formula, space group, system, functional, remark, result
the reaction H2* → 2 H* on Rh(211) precovered with 2.8 CH2CHCH2 per nm², -, 1.07 nm² cell, rev-vdW-DF2, "this method missed its lab check on clean surfaces' barriers; the barrier may be too high, as the path starts above the reactants' lowest state", "reverse barrier height, Eb,rev, from products at infinite separation on the surface 0.84 eV; transition-state energy referenced to the vapor-phase reactant -0.04 eV; transition-state energy relative to that on the clean surface, both referenced to the gas phase 0.54 eV"
β-Si3N4, P63/m, "rhodium incorporated on the silicon sublattice, charge -1, spin 1, about C1 symmetry, nucleus: N with 2 Si at 1.66 Å and 1 Rh at 1.99 Å, 1.99 Å from the atom with the most spin", HSE06, -, PAW-sphere p spin population of the atom 0.074 electrons
interstitial carbon near the interfaces of SiO2 with the two polar faces of 4H-SiC (model 3), -, "5.4 Å from interface 2 into the 4H-SiC, C-face (000-1) 4H-SiC in contact with SiO2, 1×C + 2×Si bonds for Q = +2, 4×Si bonds for Q = -2", HSE06, one site in one model, "net spin magnetic moment in charge state +1 1 μB; shortest bond length of the C atom, to C, charge state +1 1.303 Å; IAO charge of the C atom, charge state +1 -0.51 e; highest Hirshfeld atomic spin density, on C, q = +1 0.37 μB"
ferroelectric o-phase (Pca21) HfO2 (001) layer between two grounded Ta-terminated TaN (111) contacts, -, "abrupt monodomain MFM stack, ferroelectric of 8 cation layers, rs-TaN strained to its lattice, P with respect to cubic fluorite", PBEsol with a finer k-mesh on r²SCAN+rVV10 geometries, the same calculation in r2SCAN+rVV10 missed its lab check; an electrode reconstructed; includes any change in the interface's bonding, electron barrier with polarization pointing away from the electrode minus that with it pointing toward the electrode -0.80 eV